First-principles data

According to BLYP, a Cl dopant on an O site in La5Si3O in P6_3/mcm (1 in 4) (remark: doubtful: it includes the strain energy of another functional's geometry) has a substitution energy E_sub of 2.45 eV.

At the HSE06 hybrid DFT level, Pb substituting for Ga (site 2 of 2) in BaGa4O7 in Pmn21 (1 in 16) (remark: doubtful) shows a calculated maximum gap around the Fermi energy of 1.642 eV.

At the DFT (PBEsol) level, the Au2GeBi2(010) surface in P-1 (12.0 Å film) shows a work function φ of 4.12 eV.

According to r2SCAN meta-GGA, a Pb dopant on a Tl site in Tl2ReCl6 in Fm-3m (1 in 8) (remark: not the ground state; doubtful: the cell's symmetry or starting geometry may have kept it from a lower structure) has a substitution energy E_sub of 1.15 eV.